{"compound": "amorphous SiO2 with 4.1 OH per nm²", "system": "reaction O-H* + MoOF4 → O-MoOF3* + HF at a full inhibitor layer of acetic acid (bound by AcOH + OH* → C2H3O2* + H2O; 3.4 per nm²), 1.45 nm² cell", "method": "rev-vdW-DF2//r²SCAN+rVV10", "remark": "not checked against measurements; one patch of a glass that a learned potential made; the slab has a lower form", "transition-state energy (relative to the separated reactants) [eV]": 0.96, "activation barrier (from the adsorbed state) [eV]": 1.83, "shift of the transition-state energy by the inhibitor (inhibited less uninhibited surface, each at its best site) [eV]": 1.40, "reaction energy (from the separated reactants to the adsorbed products) [eV]": 0.02, "reaction energy (from the separated reactants to the separated products) [eV]": 0.25}